Mo(110) surface with θ_O = 0.5 ML in threefold hollow sites and (2×1) order, one impact of a neutral 35 eV Ar atom, incident along the normal, on a line that passes 0.97 Å from Mo 0.1 Å below the top and 1.70 Å from Mo at the top, slab at 0 K, depths below the host's highest atom, negative above it by r²SCAN molecular dynamics (remark: one trajectory, not a mean) => projectile kinetic energy at 1 fs 35.04 eV, projectile kinetic energy at 6 fs 35.00 eV, projectile kinetic energy at 11 fs 34.74 eV, projectile kinetic energy at 16 fs 33.48 eV, projectile kinetic energy at 21.1 fs 26.77 eV, projectile kinetic energy at 25.4 fs 13.59 eV
(101) α-cristobalite SiO2 with an OCH3 density of 4.9 nm⁻², one impact of a neutral 25 eV Ar atom, impact along the surface normal, b = 2.00 Å relative to H 1.9 Å above the top and b = 1.51 Å relative to H 0.6 Å above the top, slab at 0 K, depths from the host's highest atom, sign negative above it by r²SCAN molecular dynamics (remark: the total energy wasn't well conserved; one trajectory, not a mean) => projectile kinetic energy at 37.5 fs 20.02 eV, projectile kinetic energy at 44 fs 19.09 eV, projectile kinetic energy at 66.1 fs 12.20 eV, projectile kinetic energy at 93 fs 7.53 eV, projectile kinetic energy at 103.2 fs 2.13 eV, projectile kinetic energy at 171.6 fs 1.03 eV